formula & functional & energy from the start [eV] \\
\hline
Si: silicon with 3 O and 1 Si added, structure aae8f5 & PBEsol & -0.97 \\